With r²SCAN, we obtain for a (001)-oriented Y6AuAg5 surface (P2/m) (film 22.8 angstroms in thickness) a density of electronic states g(E) within roughly 0.2 eV on either side of the Fermi level of 0.652 states/eV per atom.